Calculated properties

compound	space group	system	functional	remark	result	observed
orthorhombic NaSr2Pb2B3N6	Fmmm, No. 69	-	revTPSS	doubtful	directionally averaged hole effective mass (harmonic mean) 0.537 m₀	-
C4H12Si	Pnma	at 6 GPa	r2SCAN+D4	-	directionally averaged hole effective mass (harmonic mean) 1.356 m₀	-
Pb3CdTe4	R-3m	-	DFT-r2SCAN	-	directionally averaged hole effective mass (harmonic mean) 0.260 m₀	-
monoclinic ZrSn2S4Se2	Cm, No. 8	+1.6% uniaxial strain along [010]	r2SCAN+D3(BJ)	-	directionally averaged hole effective mass (harmonic mean) 1.055 m₀; E(ε) − E(0) 2.173 meV per atom; uniaxial stress (tension positive) 1.794 GPa	-
orthorhombic carbon disulfide (CS2)	Cmce, No. 64	-	r2SCAN+rVV10	-	directionally averaged hole effective mass (harmonic mean) 1.140 m₀	-
KMnCl3	Pm-3m	-	DFT-HSE06	-	directionally averaged hole effective mass (harmonic mean) 1.069 m₀; maximum spin magnetic moment on a single atom 4.575 μB	KMnCl3 (orthorhombic, Pnma): ordered moment = 3.78 μB (for Mn, 1.4 K)
tetragonal KNaMnH6	P4_2/mmc, No. 131	-	AM05	-	directionally averaged hole effective mass (harmonic mean) 1.949 m₀; maximum spin magnetic moment on a single atom 2.999 μB	-
6H-SiC	P63mc	-	HLE17	-	directionally averaged hole effective mass (harmonic mean) 0.623 m₀; median ħω of optical transitions 8.158 eV	hole mass = 1 m_e (6H)
orthorhombic Cs2TlPO4	Imm2, No. 44	-	DFT-PBEsol	doubtful	directionally averaged hole effective mass (harmonic mean) 2.548 m₀	-
rhombohedral ordered Na0.5Li0.5GeCl3	R3, No. 146	-	DFT-PBEsol	doubtful	directionally averaged hole effective mass (harmonic mean) 0.868 m₀	-
SrAuO2	C2/m	-	MS-B86bl	doubtful	directionally averaged hole effective mass (harmonic mean) 1.545 m₀	-
R-niobium pentoxide	C2/m, No. 12	-0.75% biaxial strain in the (100) plane	DFT-PBEsol	-	directionally averaged hole effective mass (harmonic mean) 1.931 m₀; E(ε) − E(0) 1.202 meV per atom; avg. in-plane stress (+ = tension) -1.873 GPa	-